Calculated properties

[PBEsol] CoPt2Al2 (Imm2), in the unit cell of CoAg2Al2: net spin moment = 0.16 Bohr magnetons per atom
[v2-sregTM] CrMoMn2Rh12 (I4/mmm): net spin moment = 0.50 Bohr magnetons per atom
[r2SCAN] BiVCl6 (R-3), +2% strain along the [0001] axis, no transverse cell relaxation: net spin moment = 0.25 Bohr magnetons per atom
[r²SCAN+rVV10] V4Cd5O12 (C2/c): net spin moment = 0.29 Bohr magnetons per atom